First-principles data

1. beta-Ga2O3 (C2/m), Ca on Ga's site next to Zn on Ga's site, charge -1, spin 1/2, on the Ga site with 4 O at a mean 1.84 Å and the Ga site with 6 O at a mean 2.00 Å, about C1 symmetry, nucleus: O with 3 Ga at 1.86 to 1.98 Å, 2.98 Å from the atom with the most spin: PBEsol on HSE06 geometries isotropic ¹⁷O hyperfine coupling a -0.58 MHz, axial ¹⁷O hyperfine coupling b (A∥ = a + 2b) -5.92 MHz, quadrupole coupling eQVzz/h of ¹⁷O 5.49 MHz, net spin on the atom (in its Voronoi cell) 0.035 electrons
2. α-aluminium oxide, C$_\text{O}$-F$_\text{O}$ associate, charge +1, spin 1, about C1 symmetry, nucleus: O with 4 Al at 1.86 to 1.98 Å, 2.72 Å from the atom with the most spin: PBEsol on HSE06 geometries (remark: the ground state is unsure) isotropic ¹⁷O hyperfine coupling a -11.1 MHz, axial ¹⁷O hyperfine coupling b (A∥ = a + 2b) -3.61 MHz, quadrupole coupling eQVzz/h of ¹⁷O 2.05 MHz, net spin on the atom (in its Voronoi cell) 0.046 electrons
3. monoclinic hafnium dioxide (P2$_1$/c, monoclinic), Al$_\text{Hf}$-Cu$_\text{i}$ associate, charge -1, spin 1/2, about C1 symmetry, nucleus: O with 4 Hf at 2.13 to 2.28 Å, 3.04 Å from the atom with the most spin: DD-PBE0 on HSE06 geometries (remark: this charge is never the stable one) isotropic ¹⁷O hyperfine coupling a -12.8 MHz, axial ¹⁷O hyperfine coupling b (A∥ = a + 2b) -7.01 MHz, quadrupole coupling eQVzz/h of ¹⁷O -0.37 MHz, net spin on the atom (in its Voronoi cell) 0.068 electrons
4. monoclinic zirconium oxide (P2$_1$/c, monoclinic), La$_\text{Zr}$-H$_\text{i}$ associate, charge +1, spin 1/2, about C1 symmetry, nucleus: O with 2 Zr at 2.06 to 2.13 Å, 1 O at 2.10 Å and 1 La at 2.35 Å, with the most spin: PBEsol on HSE06 geometries (remark: a lower, rearranged state exists) isotropic ¹⁷O hyperfine coupling a -37.3 MHz, axial ¹⁷O hyperfine coupling b (A∥ = a + 2b) -67.2 MHz, quadrupole coupling eQVzz/h of ¹⁷O -6.38 MHz, net spin on the atom (in its Voronoi cell) 0.421 electrons